Simulation summary

With TPSS, we obtain for Pd<sub>4</sub>Ni<sub>2</sub>SnGe<sub>2</sub> in Pm (remark: doubtful: it includes the strain energy of another functional's geometry) a ΔE<sub>mix</sub> vs. Amm2 Pd<sub>4</sub>Ni<sub>2</sub>Ge<sub>3</sub> and Amm2 Pd<sub>4</sub>Ni<sub>2</sub>Sn<sub>3</sub> of -9.117 meV/atom.